Simulation summary

## the gas-phase ligand exchange Si(CH3)3(N(CH3)2) + Si2H6 → SiH(CH3)3 + CH3N(CH3)SiH2SiH3
CCSD(T)//ωB97X-D3(BJ) results
remark: not checked against measurements
reaction enthalpy at 298 K: 17.0 kJ/mol

## the gas-phase reaction MoHI2 → MoI + HI
PBE0-D3(BJ) results
remark: not checked against measurements
reaction enthalpy at 298 K: 186.6 kJ/mol
reaction entropy at 298 K and 1 bar: 118 J/(mol K)

## the gas-phase abstraction AlF3 + SiH3 → AlF2 + SiH3F
ωB97M-V//ωB97X-D3(BJ) results
reaction enthalpy at 298 K: 17.2 kJ/mol
Gibbs energy of reaction at 100 °C and 1 bar: 13.8 kJ/mol
Gibbs energy of reaction at 200 °C and 1 bar: 13.1 kJ/mol
Gibbs energy of reaction at 300 °C and 1 bar: 12.6 kJ/mol
Gibbs energy of reaction at 400 °C and 1 bar: 12.1 kJ/mol

## gas-phase reaction In(OEt) → InH + MeCHO
PBE0-D3(BJ) results
remark: not checked against measurements
reaction enthalpy at 298 K: 166.1 kJ/mol
reaction entropy at 298 K and 1 bar: 140 J/(mol K)

## gas-phase reaction WO2Cl → WOCl + O
r2SCAN-D4//PBE0-D3(BJ) results
remark: not checked against measurements
reaction enthalpy at 298 K: 701.4 kJ/mol

## silyl-transfer reaction AlCl3 + Si2H6 → Al(SiH3)Cl2 + SiH3Cl in the gas phase
PW6B95-D3(BJ)//ωB97X-D3(BJ) results
remark: not checked against measurements
reaction enthalpy at 298 K: 50.2 kJ/mol

## vapor-phase ligand metathesis of GaF3 with AlCl3 giving GaClF2 and AlCl2F
PW6B95-D3(BJ)//ωB97X-D3(BJ) results
remark: not checked against measurements
reaction enthalpy at 298 K: -58.4 kJ/mol

## gas-phase reaction Si(CH3)3(OCH3) + cyclo[NHSiH2NHSiH2] → Si(CH3)3(cyclo[NSiH2NHSiH2]) + CH3OH, second reactant: a molecular model of a silazane ring of two Si; surface modeled: silicon nitride
ωB97M-V//ωB97X-D3(BJ) results
remark: not checked against measurements; a structure keeps a stray imaginary mode
reaction enthalpy at 298 K: 23.1 kJ/mol
Gibbs energy of reaction at 100 °C and 1 bar: 20.9 kJ/mol
Gibbs energy of reaction at 200 °C and 1 bar: 20.7 kJ/mol
Gibbs energy of reaction at 300 °C and 1 bar: 20.6 kJ/mol
Gibbs energy of reaction at 400 °C and 1 bar: 20.7 kJ/mol

## gas-phase reaction Al(CH3CH(CH2)CH3)2(CH3O) → Al(CH3CH(CH2)CH3)(CH3O) + CH3CH(CH2)CH3
r2SCAN+rVV10//PBE0-D3(BJ) results
remark: not checked against measurements
reaction enthalpy at 298 K: 297.9 kJ/mol

## the gas-phase silylation Ru(C2H5)Cp(CO)2 + SiH4 → Ru(C2H5)(SiH3)(CO)2 + CpH
r2SCAN-D4//ωB97X-D3(BJ) (ωB97X-V for some structures) results
remark: not checked against measurements
reaction enthalpy at 298 K: 129.4 kJ/mol

## the gas-phase reaction MoCl5 + cyclo[NHSiH2NHSiH2] → Mo(cyclo[NSiH2NHSiH2])Cl4 + HCl, second reactant: a molecular model of a silazane ring of two Si; surface modeled: silicon nitride
r2SCAN-D4//ωB97X-D3(BJ) results
remark: not checked against measurements; a structure keeps a stray imaginary mode
reaction enthalpy at 298 K: -37.8 kJ/mol

## the gas-phase reaction HfI4 + SiH(OSiH3)3 → Hf(Si(OSiH3)3)I3 + HI, second reactant: a molecular model of a hydride; surface modeled: silica
r2SCAN-D4//ωB97X-D3(BJ) results
remark: not checked against measurements; the new group bends back onto the metal, which a surface may not allow
reaction enthalpy at 298 K: 199.5 kJ/mol

## gas-phase reaction Hf(OiPr)4 + NH3 → Hf(NH2)(OiPr)3 + iPrOH
ωB97M(2)//PBE0-D3(BJ) results
remark: not checked against measurements
reaction enthalpy at 298 K: 76.6 kJ/mol

## gas-phase reaction Co(CH2CHCH2)(CO)3 → Co(CH2CHCH2)(CO)2 + CO
r2SCAN+rVV10//PBE0-D3(BJ) results
remark: the same calculation in ωB97M-V missed its lab check
reaction enthalpy at 298 K: 134.1 kJ/mol

## gas-phase reaction AlCp3 + H2O → AlCp2(OH) + CpH
ωB97M-V//PBE0-D3(BJ) results
remark: not checked against measurements
reaction enthalpy at 298 K: -81.0 kJ/mol
Gibbs energy of reaction at 298 K and 1 bar: -84 kJ/mol
Gibbs energy of reaction at 500 K and 1 bar: -88 kJ/mol
Gibbs energy of reaction at 700 K and 1 bar: -92 kJ/mol

## the gas-phase reaction SiI(CH3)3 → SiI(CH3)2 + CH3
ωB97M-V//PBE0-D3(BJ) results
remark: not checked against measurements
reaction enthalpy at 298 K: 389.0 kJ/mol

## gas-phase reaction RuCp(allyl)(CO) + H2 → Ru(allyl)H(CO) + CpH
CCSD(T)//PBE0-D3(BJ) results
remark: not checked against measurements
reaction enthalpy at 298 K: 254.6 kJ/mol

## vapor-phase ligand metathesis of MoBr4 with SiH2Cl2 giving MoBr3Cl and SiH2BrCl
CCSD(T)//ωB97X-D3(BJ) results
remark: not checked against measurements
reaction enthalpy at 298 K: 15.2 kJ/mol

## gas-phase reaction BH2(OEt) → BH2(OH) + C2H4
ωB97M-V//PBE0-D3(BJ) results
remark: not checked against measurements
reaction enthalpy at 298 K: 64.0 kJ/mol
Gibbs energy of reaction at 298 K and 1 bar: 20 kJ/mol
Gibbs energy of reaction at 500 K and 1 bar: -10 kJ/mol
Gibbs energy of reaction at 700 K and 1 bar: -40 kJ/mol

## gas-phase reaction Zn(iPr)2 → ZnH(iPr) + propene
r2SCAN-D4//PBE0-D3(BJ) results
remark: not checked against measurements
reaction enthalpy at 298 K: 85.7 kJ/mol

## gas-phase reaction W(C6H6)2 → W(C6H6) + C6H6
r2SCAN+rVV10//PBE0-D3(BJ) results
remark: not checked against measurements; a ground state's spin is unsure
reaction enthalpy at 298 K: 391.4 kJ/mol

## the gas-phase reaction Al(CH3CH(CH2)CH3)2Cp → AlH(CH3CH(CH2)CH3)Cp + CH3C(CH2)CH3
PBE0-D3(BJ) results
remark: the same calculation in ωB97M-V missed its lab check
reaction enthalpy at 298 K: 111.1 kJ/mol
reaction entropy at 298 K and 1 bar: 180 J/(mol K)

## the gas-phase ligand exchange TaCl5 + Si2H6 → TaHCl4 + SiH3SiH2Cl
PW6B95-D3(BJ)//ωB97X-D3(BJ) results
remark: not checked against measurements
reaction enthalpy at 298 K: 38.3 kJ/mol

## vapor-phase ligand metathesis of RhCl3 with AlI3 giving RhCl2I and AlClI2
PBE0-D3(BJ)//ωB97X-D3(BJ) results
remark: not checked against measurements; a ground state's spin is unsure
reaction enthalpy at 298 K: -78.5 kJ/mol